Calculated properties

With PBEsol, we obtain for La$_{3}$Ti$_{2}$N$_{3}$O$_{4}$ (space group I$\bar{4}$m2, no. 119) (at 4 GPa) a conduction-band effective mass of 0.42 m_e.

Calculations on Mo$_{3}$WSe$_{8}$ (space group Imm2, no. 44) ((010)-plane biaxial strain: +3.6%, cell clamped out of plane) with GFN1-xTB (tight binding) yield a theoretical E$_{g}$^dir of 0.931 eV.

With PBEsol, we obtain for AuAl$_{2}$Bi$_{2}$ (space group C2/c, no. 15) a DOS within ~0.2 eV of E$_{F}$ of 0.355 states/eV per atom.

Calculations on SnSiO$_{4}$ (space group P6$_{3}$, no. 173) with LDA (remark: doubtful: it includes the strain energy of another functional's geometry) yield a formation energy from the elements of -2.30 eV per atom.

Calculations on Na6SbBi (space group P-6m2) (-1% uniaxial strain along [0001]) with LDA yield an energy relative to the unstrained structure of 0.465 meV/atom and a longitudinal stress in uniaxial tension (+) or compression (−) of -0.534 GPa.

With LDA, we obtain for TaPF (space group P3m1, no. 156) (+2% [1$\bar{1}$00] uniaxial strain) a DOS within ~0.2 eV of E$_{F}$ of 0.685 states/eV per atom, a Fermi-surface average of v$_{F}$ of 3.564 10⁵ m/s, an energy relative to the unstrained structure of 2.820 meV/atom and a longitudinal stress in uniaxial tension (+) or compression (−) of 2.743 GPa.

With EAM (force field), we obtain for Ni$_{5}$CuAl$_{6}$ (space group Cmmm, no. 65) a Hill-averaged shear modulus G$_{H}$ of 20.31 GPa, a modulus of elasticity (Hill average) of 56.12 GPa, an isotropic Poisson ratio (VRH) of 0.382, a longitudinal acoustic velocity (polycrystalline average) of 4.452 km/s, a polycrystalline shear wave velocity of 1.946 km/s and a θ$_{D}$^el of 275.5 K.

Calculations on Sr$_{2}$HfTiO$_{6}$ (space group Amm2, no. 38) with PBE (remark: doubtful) yield a harmonic average of the effective mass of holes over crystal directions of 1.314 m_e.

With PBE, we obtain for NbAs (space group P$\bar{6}$m2, no. 187) a DOS within ~0.2 eV of E$_{F}$ of 0.211 states/eV per atom.

With PBE, we obtain for GaAlSb$_{2}$ (space group C2/m, no. 12) (remark: doubtful: the k-mesh, or the interpolation on it, may be too coarse) a DOS within ~0.2 eV of E$_{F}$ of 0.362 states/eV per atom and a Fermi-surface average of v$_{F}$ of 9.311 10⁵ m/s.

With PBEsol, we obtain for SbTiNbO$_{6}$ (space group P$\bar{1}$, no. 2) (+0.5% biaxial strain parallel to (001)) a harmonic average of the effective mass of holes over crystal directions of 0.919 m_e, an energy relative to the unstrained structure of 0.281 meV/atom and an average in-plane stress (tensile positive) of 1.062 GPa.

With PBEsol, we obtain for Al$_{2}$AsSb (space group P$\bar{4}$m2, no. 115) a conduction-band effective mass of 0.13 m_e.

With CHGNet 0.3.0 (machine-learned potential), we obtain for Ti2InC (space group P63/mmc) (at 3 GPa) a cell volume per atom of 14.9 Å^3/atom.

With AM05, we obtain for RuNiSi$_{4}$ (space group P4/mmm, no. 123) a formation energy from the elements of -0.45 eV per atom.

With PBE0@PBE, we obtain for SnZnS2 (space group P-6m2) a theoretical E$_{gap}$ of 2.63 eV.

With PBE+U, we obtain for RbLiMnF$_{6}$ (space group Imma, no. 74) a max. atomic spin moment m$_{s}$ of 3.140 Bohr magnetons.